First-principles data

Formula; Symmetry; Method; Remark; Highest zone-center phonon [cm-1]
lithium nickel fluorosulfate; P-1, triclinic; r2SCAN+U; without LO-TO splitting; 1184
BaMnB2O5; P21/c; r2SCAN+U; without LO-TO splitting; 1414
copper antimony ditelluride; Pnma, orthorhombic; r2SCAN+rVV10; without LO-TO splitting; 183
Li2NiO3; C2/m; r2SCAN+U; without LO-TO splitting; 651
gallium molybdenum oxide GaMoO3; C2/c, monoclinic; r2SCAN+U; without LO-TO splitting; 797
barium metaniobate; P-31m, trigonal; r²SCAN; "has imaginary modes; without LO-TO splitting"; 750
dipotassium yttrium pentafluoride; Pnma, orthorhombic; r²SCAN; without LO-TO splitting; 447
silver titanium sulfide Ag3TiS4; P-43m, cubic; r2SCAN+rVV10; "has imaginary modes; without LO-TO splitting"; 409
Ba3Er4O9; R32; r²SCAN; without LO-TO splitting; 685
Na4Cd2Si3O10; C2/c; r²SCAN; without LO-TO splitting; 1043
CsAgH2; I-42d; r²SCAN; without LO-TO splitting; 1480
RuIrF6; P312; r²SCAN; without LO-TO splitting; 557
lanthanum iron aluminum sulfide La3FeAlS7; P63, hexagonal; r²SCAN; without LO-TO splitting; 479
indium gallium aluminum oxide InGaAl2O6; C2/c, monoclinic; r²SCAN; without LO-TO splitting; 890
Sr3AlSb3; Cmce; r2SCAN+rVV10; without LO-TO splitting; 307
Ag1 Ge1 In1 S4; I-4, tetragonal; r²SCAN; without LO-TO splitting; 379
lanthanum scandium rhodium oxide La2ScRhO6; P21/c, monoclinic; r²SCAN; without LO-TO splitting; 685
barium dichloride; P-62m, hexagonal; r2SCAN+rVV10; without LO-TO splitting; 227
Fe1 O11 P3 Si1; R-3c, rhombohedral; r2SCAN+U; without LO-TO splitting; 1325
Ti3Se; Cmcm; r²SCAN; without LO-TO splitting; 300
lithium copper pyrophosphate; C2/c, monoclinic; r²SCAN; without LO-TO splitting; 1223
potassium uranium bromide K2UBr5; Pnma, orthorhombic; r2SCAN+U; without LO-TO splitting; 159
lithium cobalt oxide Li8CoO6; P63cm, hexagonal; r2SCAN+U; without LO-TO splitting; 729
ordered Mg0.5Hg0.5S; R3m, rhombohedral; r²SCAN; without LO-TO splitting; 330